## Rh$_2$Tl$_2$Cs$_4$BrCl$_{11}$ [Pm], close pair
CHGNet 0.3.0 (machine-learned potential) results
energy of the pair relative to the two isolated defects: -0.008 eV

## Al$_{15}$Ga$_6$Si$_2$P$_{19}$ [P1], far pair
r2SCAN results
remark: doubtful: the reference from which the result counts may be unsound
energy of the pair relative to the two isolated defects: -0.266 eV

## Cu$_4$Ag$_4$PO$_5$ [P2/c], middle pair
HSE06 results
remark: doubtful: it includes the strain energy of another functional's geometry
energy of the pair relative to the two isolated defects: -4.240 eV

## CoAl$_7$Ir$_8$ [Fd$\bar{3}$m], far pair
HISS results
remark: doubtful: it includes the strain energy of another functional's geometry
energy of the pair relative to the two isolated defects: 0.643 eV

## Hg$_6$Cd$_9$Te$_2$Se$_{13}$ [Cm], far pair
WC results
remark: doubtful: it includes the strain energy of another functional's geometry
energy of the pair relative to the two isolated defects: -0.118 eV

## Ag9Ga2Sn16 [I4mm], middle pair
PBEsol results
remark: doubtful
energy of the pair relative to the two isolated defects: -0.028 eV

## Al$_4$Ga$_{12}$AsN$_{13}$P$_2$ [P3m1], far pair
r2SCAN results
remark: doubtful: the reference from which the result counts may be unsound
energy of the pair relative to the two isolated defects: -1.487 eV

## Zr$_3$Rb$_6$S$_2$F$_{16}$ [P1], far pair
r²SCANh results
remark: doubtful: it includes the strain energy of another functional's geometry
energy of the pair relative to the two isolated defects: -2.900 eV